Computed values

Crystal  Symmetry  System  Functional  Remark  Result
tetragonal Sc₅RuPd₄  P4/mmm  -  PBEsol+DMFT  -  highest long-lived on-site d-electron moment in the paramagnetic (PM) phase 0.021 μ_B; maximum instantaneous local moment of a d shell 1.427 μ_B; quasiparticle mass renormalization 1.011
tetragonal Ba₂Ni₂Pd₂Sb₃  I4̄m2  in the Ba₂Pt₂Pd₂Sb₃ lattice  PBEsol+DMFT  doubtful: differences from other cells or methods may come from unequal k-meshes, smearings or other settings  highest long-lived on-site d-electron moment in the paramagnetic (PM) phase 0.687 μ_B; maximum instantaneous local moment of a d shell 1.015 μ_B; quasiparticle mass renormalization 3.100
orthorhombic Fe₂Co₂Ni₃  Cmmm  -  PBEsol+DMFT  -  highest long-lived on-site d-electron moment in the paramagnetic (PM) phase 2.267 μ_B; maximum instantaneous local moment of a d shell 2.606 μ_B
orthorhombic LaRuC₂  Cmcm  -  PBEsol+DMFT  -  highest long-lived on-site d-electron moment in the paramagnetic (PM) phase 0.131 μ_B; maximum instantaneous local moment of a d shell 1.510 μ_B; quasiparticle mass renormalization 1.081
tetragonal Fe₄CoZn₅  P4/mmm  in the Fe₄CoAl₅ lattice  PBEsol+DMFT  -  highest long-lived on-site d-electron moment in the paramagnetic (PM) phase 1.656 μ_B; maximum instantaneous local moment of a d shell 2.173 μ_B; quasiparticle mass renormalization 3.516
monoclinic MnFe  C2/m  -  PBEsol+DMFT  -  highest long-lived on-site d-electron moment in the paramagnetic (PM) phase 0.383 μ_B; maximum instantaneous local moment of a d shell 2.073 μ_B; quasiparticle mass renormalization 1.498
CuF3  C2/m  +4.5% shear strain between [010] and [001]  PBEsol+DMFT  -  highest long-lived on-site d-electron moment in the paramagnetic (PM) phase 1.799 μ_B; maximum instantaneous local moment of a d shell 1.846 μ_B
orthorhombic Cu₅Co₆Ga  Cmmm  -  PBEsol+DMFT  -  highest long-lived on-site d-electron moment in the paramagnetic (PM) phase 1.047 μ_B; maximum instantaneous local moment of a d shell 1.640 μ_B; quasiparticle mass renormalization 2.955